Simulation summary

| crystal | space group | system | functional | result |
|---|---|---|---|---|
| Al4SbAs3 | P-43m | - | DFT (r2SCAN) | density 3.859 g/cc; average nearest-neighbor distance 2.499 Å; length of lattice vector a 5.804 Å; mean As–neighbor distance (4 nearest neighbors) 2.484 Å; mean Sb–neighbor distance (4 nearest neighbors) 2.607 Å |
| ordered Ga0.75Al0.25As(010) | Cm | t_film = 8.1 Å | PBE+D3(BJ) | E_vac − E_CBM 3.85 eV |
| MnBi(10-10) | P63/mmc | t_film = 11.2 Å | MACE-MPA-0 (machine-learned potential) | surface formation energy 0.72 J m-2 |
| ordered Hf0.5Ti0.5O2(010) | P21/m | t_film = 7.3 Å | DFT (PBE) | surface formation energy 0.48 J m-2 |